compound & case & method & remark & result \\
\hline
the gas-phase dissociative ionization e⁻ + ZrOF2 → ZrF2 + O⁺ + 2 e⁻ & - & r2SCAN-D4//ωB97X-D3(BJ) & not checked against measurements; a ground state's spin is unsure & thermochemical onset at 0 K 21.16 eV \\
isolated Be⁰–Zr⁰ atom pair & most stable electronic state found & scalar-relativistic r2SCAN & - & highest occupied one-electron energy level at an internuclear separation of 0.1 Å -4.25 eV; highest occupied one-electron energy level at an internuclear separation of 0.125 Å -3.85 eV; highest occupied one-electron energy level at an internuclear separation of 0.15 Å -3.83 eV; highest occupied one-electron energy level at an internuclear separation of 0.2 Å -3.12 eV; highest occupied one-electron energy level at an internuclear separation of 0.25 Å -4.19 eV; highest occupied one-electron energy level at an internuclear separation of 0.3 Å -4.09 eV \\
pristine iridium (111) substrate & Si atom (in C3H9Si; bonded to 3 C, and to Ir of the surface) of reacted SiMe3Cl (split into C3H9Si (on Ir) and Cl (on Ir)), θ = 0.98 nm⁻² & r2SCAN on r2SCAN+rVV10 geometries & other products may be lower & ground-state Bader charge of Si 2.53 e; final-state Bader charge of Si, including the core-hole charge 1.42 e; screening electrons gained by the adsorbate with the core hole (Bader count, which overstates charge transfer) 1.07 \\
Sn single atom + 2 V_S (adjacent, both top layer) in free-standing 1H-MoS$_2$ monolayer & at the first-order saddle point of the penetration path & r2SCAN+rVV10 & - & E$_{def}$(sheet) 5.92 eV \\
N interstitial located at the Sigma 5 (210)[001] symmetric tilt boundary in fluorite NiSi$_2$ & 1.30 nm² per solute atom & DFT-r2SCAN & not checked against measurements & E$_{seg}$,min (bulk interstitial reference in NiSi$_2$, negative = bound) -2.69 eV \\
Mo(C$_6$H$_6$)$_2$(ads) → Mo(C$_6$H$_6$)(ads) + C$_6$H$_6$(ads) on Si-terminated t-MoSi$_2$(112) & - & harmonic transition-state theory on RPBE//rev-vdW-DF2 & the path may rise further; only an estimate, as no saddle converged & log10(k$_{rev}$/s⁻¹) at 300 °C, per site at unit coverages -26.8; base-10 logarithm of the reactive sticking coefficient at 300 °C -23.0 \\
amorphous SiO2 with 4.1 OH per nm² & etch step (*O)2SiF2 + MeOH(g) → (*O)SiF2(OCH3) + *OH (MeOH breaking the Si-O back bond; once the site has reacted with 1 HF), at the Si that starts bonded to F at 1.57, F at 1.58, O at 1.59 and O at 1.61 Å, whose 1.61 Å bond breaks, 1.45 nm² cell & transition-state theory on RPBE//r2SCAN+rVV10 & r2SCAN+rVV10 missed its lab check on barriers; a higher saddle may lie on the way; one patch of a glass that a learned potential made; one site of one small amorphous model; the surface is metastable, as it has a lower form & decadic logarithm of the barrier-crossing frequency per vacant site in s⁻¹ from the gas at 1 Torr and 250 °C -11.1; decadic logarithm of the barrier-crossing frequency per vacant site in s⁻¹ from the gas at 1 Torr and 600 °C -5.9; log₁₀[k(25 °C)/s⁻¹] for reaction from the adsorbed complex -15.0; log₁₀[k(250 °C)/s⁻¹] for reaction from the adsorbed complex -3.5; log₁₀[k(600 °C)/s⁻¹] for reaction from the adsorbed complex 2.6 \\
pristine molybdenum (110) substrate & surface Mo atom (bonded to 10 Mo, and to N of the adsorbate; level with the adsorbate-free surface's top heavy atom; one of 3 alike) beside intact adsorbed N2O, θ = 0.89 nm⁻² & r2SCAN on r2SCAN+rVV10 geometries & at best metastable, as a reacted form is lower & ground-state Bader charge of Mo 0.27 e; final-state Bader charge of Mo, including the core-hole charge -0.15 e; full span of initial-state Mo 3d5/2 XPS shifts within the set of like atoms (highest − lowest) 0.22 eV \\